Simulation summary

crystal & space group & system & method & E_surf [J m⁻²] \\
\hline
(11-20)-oriented CoFe surface & R-3m, no. 166 & d_slab = 5.1 Å & EAM (force field) & 2.02 \\
(110)-oriented D03 triiron silicide surface & - & d_slab = 7.8 Å & PET-OMat-S (machine-learned potential) & 2.17 \\
(100)-oriented Na2MgCl4 surface & Pbam, no. 55 & d_slab = 13.7 Å & DFT (PBEsol) & 0.34 \\
(010)-oriented TiMo surface & Cmmm, no. 65 & d_slab = 11.7 Å & DFT (PBE) & 2.15 \\
(110)-oriented B2 ScCd surface & Pm-3m, no. 221 & d_slab = 7.4 Å & DFT (PBEsol) & 1.28 \\
MgZnO2 & R3m & (11-20) surface, 6.5 Å film & DFT (PBEsol) & 1.23 \\
(10-10)-oriented Ru2B3 surface & P6_3/mmc, no. 194 & d_slab = 5.0 Å & PET-MAD-S 1.6 (machine-learned potential) & 2.85 \\
(11-20)-oriented InTiAs2 surface & P3m1, no. 156 & d_slab = 6.3 Å & DFT (PBE) & 0.37 \\